First-principles data

* InGaZnO4 (amorphous, low density, 4.75 g/cm³), O atom (of those within 4 Å) whose 1s level changes most at an O vacancy holding one H (charge -1; with two electrons trapped on metals): LAK ΔSCF on r2SCAN geometries (remark: not checked against measurements; a learned potential made the glass; without the cell's charged background, about 0.2 eV higher per unit of positive charge; some sites may ionize in a larger cell; some sites aren't minima in HSE06; some sites include a lasting rearrangement of the glass; most sites are probably less stable than at charge +1) O 1s ⟨ΔE_b⟩ over 24 sites (zero at the mean O binding energy of the film without defects) -0.65 eV, O 1s binding energy minus its mean over O atoms in the defect-free film, lowest of 24 sites -1.40 eV, highest O 1s core-level shift among 24 sites, relative to the mean O 1s binding energy of the defect-free film 0.18 eV, O 1s XPS binding energy shift from the oxygen average of the defect-free film, mean of the 3 sites coordinated to 1 Ga and 2 Zn -0.57 eV, O 1s XPS binding energy shift from the oxygen average of the defect-free film, mean of the 3 sites coordinated to 2 In and 1 Zn -1.29 eV, mean O 1s core-level binding-energy shift over the 6 sites bonded to 1 In, 1 Ga and 1 Zn (relative to the O mean in the defect-free film) -0.63 eV